Sc2Mn2O7 (space group Fd-3m), Bi substituting for Mn, 1 in 8 by HSE06 → length of lattice vector a 9.698 Å, ⟨dNN⟩ (dopant site, 6-fold coordination) 2.161 Å, relative change in mean atomic volume 4.675 %
Ta3Si5C8 (space group P3m1), germanium replacing carbon (site 3 of 8), with 3.12% germanium by PBEsol → electronic density of states near the Fermi level (within about 0.4 eV) 0.293 states/eV per atom
GaCuBeSe3(010) surface (space group Cm), d_slab = 7.7 Å by HSE06 → ionization energy 5.99 eV
NiDySb2 (space group P4/nmm) by r2SCAN → formation energy per atom -0.75 eV/atom
Cr3Ti3Si2 (space group R32) by LDA → calculated energy band gap 0.00 eV
Bi2Ba5O2(010) surface (space group C2/m), d_slab = 11.1 Å by PBEsol → calculated energy band gap 0.16 eV
FeNbTa4 (space group C2/m) by PBEsol → net spin moment 0.02 μ_B/atom
In2Co(101) surface (space group I4/mcm), d_slab = 8.4 Å by r2SCAN → electronic density of states near the Fermi level (within about 0.2 eV) 0.810 states/eV per atom
Ca3Pd2Au (space group P4/mmm), (110) surface, 9.9 Å film by HSE06 (remark: doubtful) → electronic density of states near the Fermi level (within about 0.2 eV) 0.246 states/eV per atom
Sc5O2 (space group P-1), vanadium replacing scandium (site 3 of 3), 1-in-20 replacement by HSE06 → substitutional energy 1.18 eV
ScZr2N3 (space group P-3m1), (10-10) surface, 5.5 Å film by HSE06 → work function 4.04 eV
ZnLiRbO2(100) surface (space group I-4m2), d_slab = 5.2 Å by r2SCAN+D3(BJ) → ionization energy 3.51 eV
Ag7Al3 (space group P-1), Zn substituting for Al (next to 12 Ag), 1 in 9 by vdW-DF2 (remark: doubtful: it includes the strain energy of another functional's geometry) → substitutional energy 0.05 eV
inverse Heusler CoFe2Ge(110) surface, d_slab = 8.0 Å by PBEsol → electronic density of states near the Fermi level (within about 0.2 eV) 0.867 states/eV per atom, near-EF spin polarization -32.62 %, maximum spin magnetic moment on a single atom 2.753 μ_B
Ba2PI(11-20) surface (space group R-3m), d_slab = 9.4 Å by HSE06 → calculated energy band gap 1.87 eV
SnGe3S2Te2 (space group Pm), P substituting for S (5-fold site), 1 in 8 by PBEsol → substitutional energy 0.92 eV
Ruddlesden–Popper V2Sr3O7 (space group I4/mmm), potassium replacing strontium (9-fold site), 1-in-12 replacement by r2SCAN → length of lattice vector a 3.836 Å, unit cell dimension c 20.17 Å, ⟨dNN⟩ (dopant site, 9-fold coordination) 2.727 Å, relative change in mean atomic volume 0.865 %
CsK2Cr3Te6 (space group C2/m) by r2SCAN → net spin moment 0.75 μ_B/atom
potassium hexachlorocadmate (space group R-3c), neutral lithium in an interstitial position, 44-atom supercell by TM (remark: doubtful: the moment doesn't fit the electron count, so bands are partly filled on this k-mesh) → calculated largest eigenvalue gap in the neighborhood of the Fermi level 3.872 eV, calculated HOMO-LUMO gap 0.000 eV
IrCs4S2O2 (space group P-1) by PBEsol → formation energy per atom -1.01 eV/atom
Ru4WV5(101) surface (space group P4/mmm), d_slab = 11.7 Å by PBEsol → surface energy 3.21 J m⁻²
Ga3In3P2Sb4 (space group Cm) by HSEsol → electronic density of states near the Fermi level (within about 0.4 eV) 0.052 states/eV per atom
TiMnSb (space group P4/nmm), (100) surface, 4.1 Å film by BLYP (remark: doubtful: it includes the strain energy of another functional's geometry) → surface energy 0.96 J m⁻²
CaLa2O2 (space group I4/mmm), (100) surface, 8.2 Å film by HSE12 (remark: doubtful: it includes the strain energy of another functional's geometry) → surface energy 0.58 J m⁻²